Calculated properties

[DFT (r2SCAN)] ordered Si0.25Ge0.75O2 [C2, monoclinic], chlorine-for-oxygen substitution (site 2 of 4), 12.5% Cl: total magnetization of the cell = 1 Bohr magnetons, largest local magnetic moment (spin contribution) = 0.343 Bohr magnetons
[PBE+D3(BJ)] ScAgP2S6 [P-31c], Hf substituting for Sc, 1 in 4 (remark: doubtful): total magnetization of the cell = 0.243 Bohr magnetons, largest local magnetic moment (spin contribution) = 0.057 Bohr magnetons
[DFT (PBEsol)] inverse spinel cadmium stannate [Imma, orthorhombic], neutral cadmium-site vacancy (6-fold site), 28-atom cell (remark: doubtful: the moment doesn't fit the electron count, so bands are partly filled on this k-mesh): total magnetization of the cell = 1.449 Bohr magnetons, largest local magnetic moment (spin contribution) = 0.131 Bohr magnetons
[DFT (PBEsol)] ordered InGa0.5Al0.5O3 [P-6m2, hexagonal], magnesium-for-indium substitution, 25% Mg: total magnetization of the cell = 0.994 Bohr magnetons, largest local magnetic moment (spin contribution) = 0.290 Bohr magnetons
[DFT (PBE)] PtSr4O6 [R-3c, rhombohedral], rhodium-for-platinum substitution, 1 in 4: total magnetization of the cell = 1 Bohr magnetons, largest local magnetic moment (spin contribution) = 0.439 Bohr magnetons
[DFT (PBEsol)] NaSbTe2 [R-3m, rhombohedral], neutral copper at an interstitial site, 28-atom cell (remark: doubtful): total magnetization of the cell = 0.003 Bohr magnetons, largest local magnetic moment (spin contribution) = 0.000 Bohr magnetons
[DFT (r2SCAN)] ordered In0.5Ga0.5Se0.5Te0.5, lead-for-gallium substitution in a sheet, 1 in 9 (remark: doubtful: the moment doesn't fit the electron count, so bands are partly filled on this k-mesh): total magnetization of the cell = 0.516 Bohr magnetons, largest local magnetic moment (spin contribution) = 0.053 Bohr magnetons
[DFT (PBEsol)] Sr2ZrTiO6 [I4/m], N substituting for O (6-fold site), 16.7% N: total magnetization of the cell = 1 Bohr magnetons, largest local magnetic moment (spin contribution) = 0.537 Bohr magnetons
[DFT (r2SCAN)] galena (PbS) [Fm-3m], neutral S-on-Pb antisite, 32-atom cell: total magnetization of the cell = 2 Bohr magnetons, largest local magnetic moment (spin contribution) = 0.463 Bohr magnetons
[DFT (PBEsol)] TiSi3C4 [P3m1, trigonal], neutral carbon-site vacancy (site 3 of 4), 32-atom cell (remark: doubtful): total magnetization of the cell = 0.327 Bohr magnetons, largest local magnetic moment (spin contribution) = 0.056 Bohr magnetons
[DFT (r2SCAN)] sodium hydroxide [Pbcm, orthorhombic], neutral hydrogen-site vacancy, 24-atom cell: total magnetization of the cell = 1 Bohr magnetons, largest local magnetic moment (spin contribution) = 0.710 Bohr magnetons
[DFT (r2SCAN)] AlIn2As2Sb [P3m1, trigonal], silicon-for-antimony substitution, under -1.6% of biaxial strain in the (0001) plane (on the ordered crystal's own axes), 1 in 4 (remark: doubtful: the moment doesn't fit the electron count, so bands are partly filled on this k-mesh): total magnetization of the cell = 0.556 Bohr magnetons, largest local magnetic moment (spin contribution) = 0.056 Bohr magnetons
[DFT (LDA)] Ti2ZrPb3O9 [P4mm, tetragonal], fluorine-for-oxygen substitution (site 6 of 6), 1 in 18 (remark: doubtful): total magnetization of the cell = 0.224 Bohr magnetons, largest local magnetic moment (spin contribution) = 0.110 Bohr magnetons
[DFT (LDA)] chalcopyrite MgSiN2 [I-42d], neutral Si vacancy, 32-atom cell: total magnetization of the cell = 4 Bohr magnetons, largest local magnetic moment (spin contribution) = 0.872 Bohr magnetons
[BLYP+D3] normal spinel zinc orthostannate, nitrogen-for-oxygen substitution, 6.25% N: total magnetization of the cell = 1 Bohr magnetons, largest local magnetic moment (spin contribution) = 0.558 Bohr magnetons
[hybrid DFT (HSE06)] MoSeTe [P6_3mc, hexagonal], phosphorus-for-tellurium substitution, 1 in 8 (remark: doubtful): total magnetization of the cell = 0.000 Bohr magnetons, largest local magnetic moment (spin contribution) = 0.000 Bohr magnetons
[PBE0] ordered Sn0.25Si0.75C [P-43m, cubic], phosphorus-for-tin substitution, 1 in 4 (remark: doubtful): total magnetization of the cell = 0.250 Bohr magnetons, largest local magnetic moment (spin contribution) = 0.006 Bohr magnetons
[DFT (r2SCAN)] ordered In0.5Ga0.25Al0.25P [P3m1, trigonal], mercury-for-aluminum substitution, 1 in 4 (remark: doubtful): total magnetization of the cell = 0.000 Bohr magnetons, largest local magnetic moment (spin contribution) = 0.000 Bohr magnetons
[PBEsol+D3(BJ)] ordered In0.25Ga0.75Se0.25S0.75 [P3m1, trigonal], iodine-for-selenium substitution, 1 in 4 (remark: doubtful: the moment doesn't fit the electron count, so bands are partly filled on this k-mesh): total magnetization of the cell = 0.555 Bohr magnetons, largest local magnetic moment (spin contribution) = 0.037 Bohr magnetons
[TPSS] ordered Hf0.5Zr0.5GeO4 [I-4, tetragonal], gallium-for-germanium substitution (site 2 of 2), 12.5% Ga: total magnetization of the cell = 1 Bohr magnetons, largest local magnetic moment (spin contribution) = 0.092 Bohr magnetons
[DFT (PBEsol)] GaCu2ScO4 [P-3m1, trigonal], mercury-for-gallium substitution, 1 in 4: total magnetization of the cell = 0.998 Bohr magnetons, largest local magnetic moment (spin contribution) = 0.087 Bohr magnetons
[DFT (PBE)] ordered Si1.5Ge1.5N4 [Pm, monoclinic], bismuth-for-silicon substitution (site 3 of 3), 1 in 6 (remark: doubtful): total magnetization of the cell = 0.499 Bohr magnetons, largest local magnetic moment (spin contribution) = 0.093 Bohr magnetons
[DFT (PBEsol)] sodium orthostannate [P-1, triclinic], neutral tin-site vacancy, 36-atom cell: total magnetization of the cell = 4 Bohr magnetons, largest local magnetic moment (spin contribution) = 0.892 Bohr magnetons
[DFT (PBE)] AlGa4InN6 [P3m1, trigonal], neutral nitrogen-site vacancy (site 5 of 6), 36-atom cell (remark: doubtful): total magnetization of the cell = 0.440 Bohr magnetons, largest local magnetic moment (spin contribution) = 0.026 Bohr magnetons